We ran r2SCAN+rVV10 on 1,2,4-triazole adsorbed on amorphous SiO2 with 4.1 OH per nm² (adsorbed without dissociation, 0.69/nm²) (remark: distant slab atoms move, so it may depend on the cell's size; one small patch, and a learned potential made the glass; the surface is metastable, as it has a lower form) and found that its shortest H···N hydrogen-bond distance (surface O-H donor) is 1.81 Å, its largest Δd(N-H) on adsorption is 0.016 Å, its largest Δd(C-N) on adsorption is -0.012 Å and its largest Δd(C-H) on adsorption is -0.002 Å.